Simulation summary

With r2SCAN-D4//ωB97X-D3(BJ), we obtain for the pre-reaction complex of the gas-phase protolysis GaF2I + HI → GaFI2 + HF (spin multiplicity 1) (remark: not checked against measurements) an enthalpy minus the summed enthalpies of the isolated reactants, all at 298 K of -36.7 kJ/mol.

Calculations on the reactant complex of the gas-phase ligand exchange ScCp2Cl + SiH3N(CH3)2 → Sc(N(CH3)2)Cp2 + SiH3Cl (spin multiplicity 1) with r2SCAN-D4//ωB97X-D3(BJ) (remark: not checked against measurements) yield an enthalpy minus the summed enthalpies of the isolated reactants, all at 298 K of -54.0 kJ/mol.

With PBE0-D3(BJ)//ωB97X-D3(BJ), we obtain for the reactant complex of the gas-phase protolysis Ru(Me-amd)2(CO)2 + CH3OH → Ru(Me-amd)(CH3O)(CO)2 + HMe-amd (singlet; HMe-amd: N,N'-dimethylacetamidine, Me-amd: N,N'-dimethylacetamidinate) (remark: not checked against measurements) an enthalpy minus the summed enthalpies of the isolated reactants, all at 298 K of -27.5 kJ/mol.

Calculations on the product complex of the gas-phase ligand exchange Ni(acac)2 + Al(CH3)3 → Ni(acac)(CH3) + Al(acac)(CH3)2 (triplet; acac: acetylacetonate) with PBE0-D3(BJ)//ωB97X-D3(BJ) (remark: not checked against measurements; a ground state's spin is unsure) yield an enthalpy minus the summed enthalpies of the isolated reactants, all at 298 K of -122.5 kJ/mol.

Calculations on the reactant complex of the gas-phase abstraction MoF5 + SiCl3 → MoF4 + SiCl3F (triplet) with ωB97M-V//ωB97X-D3(BJ) (remark: not checked against measurements) yield an enthalpy minus the summed enthalpies of the isolated reactants, all at 298 K of -26.3 kJ/mol.

With ωB97M-V//ωB97X-D3(BJ), we obtain for the entrance complex for the Ga(C2H4)(C2H5)2 + OH abstraction channel of the gas-phase O + Ga(C2H5)3 reaction (total spin 1) (remark: not checked against measurements) an enthalpy minus the summed enthalpies of the isolated reactants, all at 298 K of -146.3 kJ/mol.

Calculations on the reactant complex of the gas-phase abstraction Cu(acac)2 + Cl → Cu(CH3C(O)CHC(CH2)O)(acac) + HCl (triplet; acac: acetylacetonate) with ωB97M-V//ωB97X-D3(BJ) (remark: not checked against measurements) yield an enthalpy minus the summed enthalpies of the isolated reactants, all at 298 K of -89.4 kJ/mol.

Calculations on the gas-phase RuCl2(CO)3 + CH3 abstraction product complex before separation into RuCl(CO)3 and CH3Cl (S = 1/2) with ωB97M-V//ωB97X-D3(BJ) (remark: not checked against measurements) yield an enthalpy minus the summed enthalpies of the isolated reactants, all at 298 K of -113.9 kJ/mol.

Calculations on the product complex of the gas-phase ligand exchange Ti(CH3CH(CH3)O)4 + SiH2Cl2 → Ti(CH3CH(CH3)O)3Cl + SiH2ClOCH(CH3)2 (spin multiplicity 1) with r2SCAN-D4//ωB97X-D3(BJ) (remark: not checked against measurements) yield an enthalpy minus the summed enthalpies of the isolated reactants, all at 298 K of -84.7 kJ/mol.

Calculations on an intermediate of the gas-phase ligand exchange BBr3 + Al(N(CH3)2)3 → BBr2N(CH3)2 + Al(N(CH3)2)2Br (singlet, with both the old and the new bonds) with PW6B95-D3(BJ)//ωB97X-D3(BJ) (remark: not checked against measurements) yield an enthalpy minus the summed enthalpies of the isolated reactants, all at 298 K of -179.7 kJ/mol.

Calculations on the pre-reaction complex of the gas-phase protolysis Ru(OH)F4 + H2O → Ru(OH)2F3 + HF (spin multiplicity 4) with PW6B95-D3(BJ)//ωB97X-D3(BJ) (remark: not checked against measurements) yield an enthalpy minus the summed enthalpies of the isolated reactants, all at 298 K of -111.2 kJ/mol.

With PW6B95-D3(BJ)//ωB97X-D3(BJ), we obtain for the product complex of the gas-phase ligand exchange Zr(N(CH3)2)4 + AlH3 → ZrH(N(CH3)2)3 + AlH2(N(CH3)2) (singlet) (remark: not checked against measurements) an enthalpy minus the summed enthalpies of the isolated reactants, all at 298 K of -176.4 kJ/mol.

With ωB97M-V//ωB97X-D3(BJ), we obtain for the product complex of the gas-phase protolysis WH2Cp2 + CH3SH → WH2(CH3S)Cp + CpH (spin multiplicity 1) (remark: not checked against measurements) an enthalpy minus the summed enthalpies of the isolated reactants, all at 298 K of 23.8 kJ/mol.

Calculations on the post-reactive complex for AlF3 + SnCl4 → AlClF2 + SnCl3F (ligand exchange, gas phase) (spin multiplicity 1) with PBE0-D3(BJ)//ωB97X-D3(BJ) (remark: not checked against measurements) yield an enthalpy minus the summed enthalpies of the isolated reactants, all at 298 K of -65.1 kJ/mol.

Calculations on the pre-reaction complex of the gas-phase protolysis Ta(NH2)2F3 + NH3 → Ta(NH2)3F2 + HF (spin multiplicity 1) with r2SCAN-D4//ωB97X-D3(BJ) (remark: not checked against measurements) yield an enthalpy minus the summed enthalpies of the isolated reactants, all at 298 K of -84.7 kJ/mol.

Calculations on the reactant complex of the gas-phase protolysis MoH2(EtCp)2 + HCOOH → MoH(EtCp)2(HCOO) + H2 (spin multiplicity 1) with ωB97M-V//ωB97X-D3(BJ) (remark: not checked against measurements) yield an enthalpy minus the summed enthalpies of the isolated reactants, all at 298 K of -40.1 kJ/mol.

With PW6B95-D3(BJ)//ωB97X-D3(BJ), we obtain for the reactant complex of the gas-phase abstraction Rh(Me-amd)(CO)2 + Cl → Rh(CH3NC(CH3)NCH2)(CO)2 + HCl (doublet; Me-amd: N,N'-dimethylacetamidinate) (remark: not checked against measurements) an enthalpy minus the summed enthalpies of the isolated reactants, all at 298 K of -176.9 kJ/mol.

With PW6B95-D3(BJ)//ωB97X-D3(BJ), we obtain for the pre-reaction complex of the gas-phase protolysis Ta(CH3)3Cl2 + HI → Ta(CH3)2Cl2I + CH4 (spin multiplicity 1) (remark: not checked against measurements) an enthalpy minus the summed enthalpies of the isolated reactants, all at 298 K of -11.2 kJ/mol.

Calculations on the reactant complex of the gas-phase abstraction Cu(dmap)2 + CH3 → Cu(CH3N(CH3)CHCH(CH3)O)(dmap) + CH4 (singlet; dmap: 1-dimethylamino-2-propoxide) with PBE0-D3(BJ)//ωB97X-D3(BJ) (remark: not checked against measurements) yield an enthalpy minus the summed enthalpies of the isolated reactants, all at 298 K of -28.1 kJ/mol.

Calculations on the complex of Sn(SiCl3)Cl with SiCl4 resulting from gas-phase silyl group transfer between SnCl2 and Si2Cl6 (spin multiplicity 1) with ωB97M-V//ωB97X-D3(BJ) (remark: not checked against measurements) yield an enthalpy minus the summed enthalpies of the isolated reactants, all at 298 K of 2.5 kJ/mol.

With ωB97M-V//ωB97X-D3(BJ), we obtain for the reactant complex of the gas-phase protolysis Mo((CH3)3CN)2(N(CH3)2)2 + HCOOH → Mo((CH3)3CN)2(N(CH3)2)(HCOO) + HN(CH3)2 (spin multiplicity 1) (remark: not checked against measurements) an enthalpy minus the summed enthalpies of the isolated reactants, all at 298 K of -45.5 kJ/mol.

With r2SCAN-D4//ωB97X-D3(BJ), we obtain for the reactant complex of the gas-phase reaction MoH2Cp2 + SiF(OH)(OSiH3)2 → MoH(OSiF(OSiH3)2)Cp2 + H2 (singlet; second reactant: a molecular model of a silanol beside a fluoride; surface modeled: silica) (remark: not checked against measurements) an enthalpy minus the summed enthalpies of the isolated reactants, all at 298 K of -47.6 kJ/mol.

Calculations on the product complex of the gas-phase silylation Ni(EtCp)2 + SiH4 → Ni(EtCp)(SiH3) + EtCpH (triplet; EtCpH: 1-ethylcyclopentadiene) with ωB97M-V//ωB97X-D3(BJ) (remark: not checked against measurements) yield an enthalpy minus the summed enthalpies of the isolated reactants, all at 298 K of 92.1 kJ/mol.

Calculations on an intermediate of the gas-phase ligand exchange HfF4 + BCl3 → HfClF3 + BCl2F (singlet, with both the old and the new bonds) with PBE0-D3(BJ)//ωB97X-D3(BJ) (remark: not checked against measurements) yield an enthalpy minus the summed enthalpies of the isolated reactants, all at 298 K of -45.9 kJ/mol.